MgCrF<sub>7</sub> [Imma] was studied in r²SCAN+U, where its calculated VBM–CBM gap equals 0.89 eV.

Cu<sub>5</sub>FeSc<sub>4</sub>Ga<sub>2</sub>O<sub>13</sub> [P-6m2] was studied in r²SCAN+U, where its average volume per atom equals 12.0 A^3/atom.

Within r²SCAN+rVV10, Sn<sub>2</sub>(S<sub>2</sub>)(P<sub>2</sub>S<sub>6</sub>)<sub>2</sub> [I4/mmm] is found to have a calculated minimum direct band gap of 0.34 eV.

MgGeBi<sub>2</sub> [P-3m1] was studied in r²SCAN+rVV10, where its formation energy per atom equals 0.14 eV per atom.

Within r²SCAN, Th<sub>5</sub>Co<sub>2</sub>Pd<sub>13</sub> [C2/m] is found to have an average volume per atom of 17.9 A^3/atom.

Within r²SCAN+rVV10, a (10-10)-oriented surface of Cr<sub>3</sub>TeSe<sub>2</sub> [P6<sub>3</sub>/mmc] is found to have an E<sub>surf</sub> of 0.65 J/m^2.

Bi<sub>3</sub>RhZrIr<sub>3</sub>O<sub>14</sub> [C2/m] was studied in r²SCAN, where its formation energy per atom equals -1.41 eV per atom.

The (102) surface of Al2SbAs [I-42d] was studied in r²SCAN, where its E<sub>surf</sub> equals 0.73 J/m^2.

Within r²SCAN+rVV10, HfMoO<sub>5</sub> [P4/nmm] is found to have a magnetic moment per atom of 0.00 μB per atom.

Sc<sub>16</sub>RuGa<sub>6</sub>Al<sub>8</sub>Si [Fm-3m] was studied in r²SCAN, where its magnetic moment per atom equals 0.00 μB per atom.

BaCr<sub>2</sub>Te<sub>4</sub> [R-3m] was studied in r²SCAN, where its average volume per atom equals 30.6 A^3/atom.

ordered MnSe<sub>0.5</sub>S<sub>0.5</sub> [Pmma] was studied in r²SCAN, where its maximum on-site magnetic moment equals 4.00 μ_B, its magnetisation μ<sub>0M</sub> equals 0.00 T and its energy gain of the FM state over the most stable alternative spin configuration equals -367 meV per magnetic atom.

Within an optimally tuned hybrid (PBE-based), Ga<sub>2</sub>TeSe<sub>2</sub> [I4<sub>1</sub>md] is found to have a tuned short-range exact-exchange mixing parameter of 34.4 % and a spread Ω of the Wannier function used in the optimal tuning of 3.00 Å².

Mn<sub>6</sub>CN<sub>2</sub> [I4<sub>1</sub>/amd] was studied in r²SCAN+rVV10, where its formation energy ΔE<sub>cp</sub> relative to the most competing phases equals 50 meV atom⁻¹ and its Fermi-level density of states equals 0.37 per eV per atom.

Within r²SCAN, Ba2Sc2Se5 [Pnna] is found to have a density of 4.86 g/cm^3, a formation energy ΔE<sub>cp</sub> relative to the most competing phases of 102 meV atom⁻¹ and an E<sub>coh</sub> per atom of 4.83 eV per atom.

Within PBEsol, a (10-10)-oriented surface of Cr<sub>2</sub>Ru<sub>3</sub>Al [P-3m1] is found to have an E<sub>surf</sub> of 2.89 J/m^2.